Calculated properties

hybrid DFT (HSE06) predicts that In on Zr's site in monoclinic ZrO2 in P21/c (charge +1, spin 1, about C1 symmetry, nucleus: In with 6 O at 2.08 to 2.34 Å, part of the defect, 2.21 Å from the atom with the most spin) (remark: a lower, rearranged state exists; the isotropic part lacks core polarization) has a principal ¹¹⁵In hyperfine coupling constant of smallest magnitude of -99.2 MHz, a principal ¹¹⁵In hyperfine coupling constant of intermediate magnitude of -103 MHz and a largest-magnitude principal value of the ¹¹⁵In hyperfine tensor of -105 MHz.
r²SCAN molecular dynamics gives one impact of a neutral 25 eV Ar atom on β-phase Si₃N₄(0001) bearing NH₂ and NH at 6.0 and 6.0 per nm², after addition of HCl at 2.7 per nm² (along the surface normal, aiming point 0.1 Å from the uppermost Si atom, trajectory missing H 4.3 Å above the top by 1.66 Å and N 3.3 Å above the top by 1.73 Å, 0 K slab, depth d > 0 below the host's highest atom, d < 0 above it) (remark: the total energy wasn't well conserved; one trajectory, not a mean) a ΔE_pot at 37.7 fs of 2.63 eV, a ΔE_pot at 44.3 fs of 4.29 eV, a ΔE_pot at 54.4 fs of 8.19 eV, a ΔE_pot at 71.3 fs of 8.60 eV, a ΔE_pot at 137.3 fs of 13.65 eV and a ΔE_pot at 242 fs of 10.89 eV.
HISS predicts that interstitial N atom in the vicinity of the SiO₂/Si₃N₄ interface (site in a-SiO₂ at 1.2 Å from interface no. 1, bound to 1 N in the +3 state and to 3 Si in the -3 state) (remark: one site in one model; a metastable level in HSE06; includes a wider rearrangement of the stack; the defect moves or rebonds away from this site; its depth differs with its charge; the same calculation in HSE06 missed its lab check) has a (-1/-2) charge transition level above the a-Si₃N₄ VBM of 4.32 eV.
r²SCAN+rVV10 predicts that strontium and tungsten co-doped Hf₀.₅Zr₀.₅O₂, monoclinic P21/c polymorph, 3.12% and 3.12% of cation sites respectively (fully relaxed, single Hf₁₅Zr₁₅SrWO₆₄ SQS) has an ECN(Sr) of 6.8, a mean bond distance of Sr to its bonded neighbours of 2.369 Å, an ECN(Hf) of 6.7, a mean bond distance of Hf to its bonded neighbours of 2.128 Å, an ECN(Zr) of 6.7 and a mean bond distance of Zr to its bonded neighbours of 2.140 Å.
r²SCAN+rVV10 gives polar orthorhombic (Pca21) Hf0.5Zr0.5O2 ((011) film at -1% biaxial strain, one quasi-random Hf16Zr16O64 cell, uniform polarization reversal with oxygen crossing the cation planes, through Pbcm) a mean anion shift relative to the cation sublattice of 0.678 Å and an effective charge of an anion over its travel of -2.02 e.
r²SCAN-D4//ωB97X-D3(BJ) gives the gas-phase dissociative electron attachment e⁻ + Mg(EtCp)(OH) → Mg(EtCp)⁻ + OH (remark: not checked against measurements) an E_th (thermochemical, 0 K) of 3.63 eV.
DFT-LDA predicts that P42/nmc tetragonal HfO₂ containing 12.5% scandium and 6.25% tungsten on the metal sites (fully relaxed, single Hf₂₆Sc₄W₂O₆₄ SQS) (remark: not checked against measurements; the tetragonal cell is distorted, and is tetragonal only on average) has a mean electronic dielectric constant of 5.31.
DD-RSH-CAM predicts that Zr on Al's site in Al2SbAs in P-4m2 (an ordered alloy) (remark: this method missed its lab check on levels) has a zero-phonon transition energy for hole capture by the q = 0 defect of 0.97 eV, a reorganization energy for hole capture by the q = 0 defect of 0.15 eV, a mean phonon energy E_ph for capture of a hole by the 0 charge state of 28 meV, a lower-bound estimate of the Huang–Rhys parameter S for hole trapping in charge state 0 of 5.3, a classical barrier for nonradiative hole capture in charge state 0 of 1.15 eV and a vertical emission energy for radiative hole capture by the 0 state of 0.82 eV.
r²SCAN ΔSCF on r²SCAN+rVV10 geometries predicts that a surface Ga atom (bonded to 4 O, and to O of the adsorbate; 1.1 Å below the adsorbate-free surface's top heavy atom) beside the adsorbed product of the step O-TiCl3* + H2O → O-TiCl2(OH)* + HCl (earlier: TiCl4 binds at O-H and loses Cl as HCl) on am-InGaZnO₄ with a surface OH concentration of 6.9 per nm² (coverage 0.86 × 10¹⁴ cm⁻²) (remark: its lab check passed, but had no case like this; one small patch, and a learned potential made the glass; the surface is metastable, as it has a lower form; its calibration, in a metal, may not carry over; the product may have lower forms) has an E_B(Ga 2p3/2) (adsorbate-free surface E_vac = 0, calibrated to one experimental line) of 1122.12 eV.
DFT (r2SCAN) gives an O atom (bonded to 2 In and 1 Ga; to 2 In and 2 Ga without the defect; 3.62 Å from the defect) at interstitial H (charge -1; as a hydroxyl; nearest metals Ga at 2.3 Å, Zn at 2.6 Å, In at 2.7 Å, Ga at 2.7 Å and Ga at 3.0 Å) in non-crystalline In–Ga–Zn oxide with [In]:[Ga]:[Zn] = 3:2:1 (remark: such values missed their lab check; a learned potential made the glass; it may ionize in a larger cell; metals trap two of the electrons, and in HSE06 such forms are almost never as stable as charge +1) a ¹⁷O quadrupolar coupling constant C_Q of 3.87 MHz and an electric field gradient asymmetry parameter of 0.73.
CCSD(T)//ωB97X-D3(BJ) gives the gas-phase protolysis Ta(CH3)3Cl2 + HCl → Ta(CH3)2Cl3 + CH4 (remark: the same calculation in ωB97M-V missed its lab check on transition metals' reaction enthalpies) a H(products) − H(reactants) at 298 K of -154.6 kJ mol⁻¹.
DFT (r2SCAN) gives Na on Al's site in Ti2AlN in P63/mmc (remark: not checked against measurements) a solution energy of Na relative to bulk Na and bulk Al of 3.16 eV.